- W4Se7Te in Pm: GFN1-xTB (tight binding) bulk modulus 61 GPa
- thortveitite-type indium disilicate (110), t_film = 5.2 Å: DFT-PBE ionization energy 7.22 eV
- Sn₂Si₂Ge₃C in R3m: PET-OMAD-S (machine-learned potential) formation energy 0.26 eV per atom
- NbTaC₂ in P6̄m2, vanadium substitutional on tantalum (site 1 of 2), 1 out of 9: MACE-MPA-0 (machine-learned potential) substitution energy 0.61 eV
- ScAl2N3 in P-3m1, (0001) surface, 12.7 Å film: hybrid DFT (HSE06) ionization energy 4.85 eV
- MoW (001) in Imma, t_film = 17.8 Å: LDA (VWN) (remark: doubtful: it includes the strain energy of another functional's geometry) surface energy 3.44 J/m²
- GeSi₂ in P1, Al_Ge center (next to 1 Ge and 3 Si), 1 out of 8: DFT-PBE (remark: doubtful: it includes the strain energy of another functional's geometry) substitution energy 0.56 eV
- Hf2TiC3 in Immm, (001) surface, 19.1 Å film: DFT-PBE work function 3.30 eV